First-principles data

the reaction Ru(EtCp)(dmpd)* → Ru(EtCp)* + dmpd* on Ru(0001) precovered with 1.3 dmpd per nm² (1.59 nm² cell, dmpd: 2,4-dimethylpentadienyl) was studied in optB88-vdW//rev-vdW-DF2 (remark: the same calculation in rev-vdW-DF2 missed its lab check on clean surfaces' barriers; only an estimate, as no saddle converged; it binds differently on the clean surface; the clean surface's value is doubtful), where its coverage-induced shift of the transition-state energy from its clean-surface value, both relative to the gas phase equals 0.52 eV.
breaking of the Cl–Si bond of surface-bound SiCl, giving Cl* and Si*, on Rh(211) predosed to 23.4 Si per nm² (in-plane cell area 1.07 nm²) was studied in r2SCAN+rVV10//rev-vdW-DF2 (remark: the same calculation in rev-vdW-DF2 missed its lab check on clean surfaces' barriers; the layer has a lower arrangement that the search missed; the barrier may be far too high, as the path may not begin at the reactant's lowest pose; the surface itself rearranges; counts from the reactant's rearranged layer; the top may be too high, as its layer is in a higher form than the reactant's; only an estimate, as no saddle converged; the slab's lower magnetic state isn't used), where its coverage-induced shift of the transition-state energy from its clean-surface value, both relative to the gas phase equals 6.45 eV.
Within RPBE//rev-vdW-DF2, the reaction Mo((CH3)3CN)2(N(CH3)2)2* → Mo((CH3)3CN)2(CH3NCH2)(N(CH3)2)* + H* on Mo(110) precovered with 24.0 B per nm² (1.75 nm² cell) (remark: the barrier may be too high, as the path starts above the reactants' lowest state; the search may have missed a lower arrangement of the layer; it binds differently on the clean surface; the clean surface's cell may differ in width) is found to have a coverage-induced shift of the transition-state energy from its clean-surface value, both relative to the gas phase of 0.55 eV.
the reaction Ir(EtCp)(chd)* → Ir(cyclo[C(CHCH3)CHCHCHCH])(chd)* + H* on Ir(111) precovered with 5.0 O per nm² (1.61 nm² cell, chd: 1,3-cyclohexadiene) was studied in rev-vdW-DF2 (remark: this method missed its lab check on clean surfaces' barriers), where its coverage-induced shift of the transition-state energy from its clean-surface value, both relative to the gas phase equals 0.01 eV.